Computed values

We ran DFT-r2SCAN on La3Mg2Pd3 [P63/mcm] and found that its average La Bader charge is 1.16 e, its average Mg Bader charge is 1.37 e and its average Pd Bader charge is -2.03 e. We ran DFT-r2SCAN on Sc4Pd3Zn2 [C2/m] and found that its average Sc Bader charge is 1.52 e, its average Pd Bader charge is -1.59 e and its average Zn Bader charge is -0.65 e. We ran DFT-r2SCAN on TiGeO4 [Cmmm] and found that its average Ti Bader charge is 2.38 e, its average Ge Bader charge is 2.57 e and its average O Bader charge is -1.24 e. We ran DFT-r2SCAN on K2GeS6O21 [P-3] and found that its average K Bader charge is 0.93 e, its average Ge Bader charge is 2.67 e, its average S Bader charge is 3.98 e and its average O Bader charge is -1.35 e. We ran DFT-r2SCAN on Hf2Al3 [Fdd2] and found that its average Hf Bader charge is 0.99 e and its average Al Bader charge is -0.66 e. When PtAg3 [Pm-3m] is calculated with DFT-r2SCAN, the average Pt Bader charge is -0.47 e and the average Ag Bader charge is 0.16 e. We ran r2SCAN+rVV10 on C32H22CuF2N6S4 [C2/m] and found that its average Cu Bader charge is 0.69 e, its average C Bader charge is 0.22 e, its average N Bader charge is -1.32 e, its average H Bader charge is 0.11 e, its average S Bader charge is -0.17 e and its average F Bader charge is -0.69 e. We ran r2SCAN+rVV10 on NaCl·2H2O [P2_1/c] and found that its average Na Bader charge is 0.89 e, its average O Bader charge is -1.25 e, its average H Bader charge is 0.60 e and its average Cl Bader charge is -0.79 e.